Simulation summary

LiCoGe2O6 [C2/c] by r2SCAN+U -> net moment 0.0 μB per atom